Si0.5Ge0.5(100)-(2×1):H (one H per dimer atom), etch step (*Ge)2(*SiH)Ge• + COF2(g) → (*Ge)2(*SiH)GeF + COF(g) (the dangling bond taking F from COF2), 1.22 nm² cell by r2SCAN+rVV10 (remark: not checked against measurements; one random arrangement of the alloy) → reactant adsorption energy (negative if bound) -0.23 eV, overall reaction energy (isolated reactants to isolated products) 0.44 eV, reaction energy from separated reactants to adsorbed products 0.14 eV, energy required to desorb the volatile reaction product 0.31 eV
clean 2×2-reconstructed AlN(0001) with aluminum adatoms, reaction NH2N(CH3)2(g) → NH2* + N(CH3)2* (dissociative adsorption; NH2 goes to the Al rest atom and N(CH3)2 to the Al adatom) at an adatom and the nearest rest atom (bare Al and bare Al), 1.00 nm² cell by RPBE//r2SCAN+rVV10 (remark: not checked against measurements) → reactant adsorption energy (negative if bound) -0.71 eV, product energy relative to the isolated reactants -3.81 eV
H-terminated 4H-SiC(11-20), reaction CH4(g) + H* → CH3* + H2(g) (exchange with a surface group; the two bonds swap partners) at a surface Si atom, 1.07 nm² cell by rev-vdW-DF2//r2SCAN+rVV10 (remark: not checked against measurements) → reactant adsorption energy (negative if bound) -0.13 eV, overall reaction energy ΔE (isolated reactants → isolated products) 0.27 eV, reaction energy from isolated reactants to adsorbed products (before desorption) 0.21 eV, energy cost of releasing the product molecule from the surface into the gas phase 0.06 eV
Ge(001) surface with a 2×1 surface unit cell and H termination, reaction GeH3SiH3(g) + H* → GeH3* + SiH4(g) (exchange with a surface group; the molecule's Ge atom gives one of its own H atoms to the leaving group, and takes the surface's) at a surface Ge atom, 2.56 nm² cell by ωB97M-V//r2SCAN+rVV10 with a CCSD(T) cluster correction (remark: not checked against measurements) → adsorption energy before reaction (negative if bound) -0.51 eV, reaction energy ΔE, separated reactants → separated products -0.46 eV, reaction energy from separated reactants to adsorbed products, before desorption -0.76 eV, E_des (product) 0.30 eV
clean Al(111), reaction H2O → OH* + H* (dissociative adsorption), 1.10 nm² cell by r2SCAN+rVV10 (remark: not checked against measurements) → adsorption energy before reaction (negative if bound) -0.42 eV, reaction energy ΔE, separated reactants → product -0.61 eV, energy of reaction from isolated reactants to product, at the best site identified -0.98 eV
H-covered GaN(0001)-2×2 with N adatoms, reaction SiH2Cl2(g) + H* → SiH2Cl* + HCl(g) (exchange with a surface group; the molecule's Cl atom bonds to the surface group's H atom, and the rest of the molecule stays on the surface) at a surface N adatom, 1.05 nm² cell by HSE06-D3(BJ)//r2SCAN+rVV10 (remark: not checked against measurements) → adsorption energy before reaction (negative if bound) -0.51 eV, reaction energy ΔE, separated reactants → separated products -0.29 eV, reaction energy from separated reactants to adsorbed products, before desorption -0.75 eV, E_des (product) 0.46 eV
bare (110) surface of rutile SnO2, ligand transfer O* + SiF4 → O-SiF3* + F*, which hands F to a top Sn atom (originally bonded to 5 O), 1.29 nm² cell by rev-vdW-DF2//r2SCAN+rVV10 (remark: not checked against measurements; sensitive to the slab's thickness) → adsorption energy before reaction (negative if bound) -0.60 eV, ΔE_rxn (separated reactants → product) -1.46 eV, E_rxn at the lowest-energy site found, separated reactants → product -1.45 eV
bare (110)-oriented InAs substrate, etch step HF(g) → F (on 1 In) + H (on 1 As) (HF splitting its H-F bond, starting over In and As), 1.57 nm² cell by r2SCAN+rVV10 (remark: not checked against measurements) → reactant adsorption energy (negative if bound) -0.58 eV, ΔE (separated reactants → product) -0.42 eV, energy change for the same dissociation from isolated reactants to the lowest-energy product found, in any bonding arrangement -0.61 eV
clean Au(111), reaction AlMe3 → AlMe2* + Me* (dissociative adsorption), 1.16 nm² cell by RPBE//r2SCAN+rVV10 (remark: not checked against measurements) → adsorption energy before reaction (negative if bound) 0.51 eV, reaction energy ΔE, separated reactants → product 0.29 eV
LaF3 surface with (0001) orientation, ligand transfer F* + TiBr4 → Br* + TiFBr3, which hands Br to a top La atom (originally bonded to 9 F), 1.33 nm² cell by HSE06-D3(BJ)//r2SCAN+rVV10 (remark: not checked against measurements) → adsorption energy before reaction (negative if bound) -1.53 eV
diamond(001)-2x1, H-covered except at the site, reaction B(CH3)3(g) → B(CH3)2* + CH3* (dissociative adsorption) at the two atoms of one dimer (bare C and bare C), 1.01 nm² cell by ωB97M-V//r2SCAN+rVV10 (remark: not checked against measurements) → adsorption energy before reaction (negative if bound) -0.47 eV, reaction energy ΔE, separated reactants → product -2.58 eV
clean Cu(111), reaction AlCl3 → AlCl2* + Cl* (dissociative adsorption), 0.88 nm² cell by r2SCAN+rVV10 (remark: not checked against measurements) → adsorption energy before reaction (negative if bound) -1.62 eV, reaction energy ΔE, separated reactants → product -1.55 eV